Computed values

Formula; Case; Functional; Remark; Result
gaseous MgCp(OH2); name: aqua(cyclopentadienyl)magnesium; ωB97M-V//ωB97X-D3(BJ); not checked against measurements; adiabatic electron affinity (AEA) with the anion as a loose complex of fragments 1.07 eV
gaseous ZrCl2(dmae); name: dichloro(2-dimethylaminoethoxo)zirconium; ωB97M-V//ωB97X-D3(BJ); not checked against measurements; AEA 0.57 eV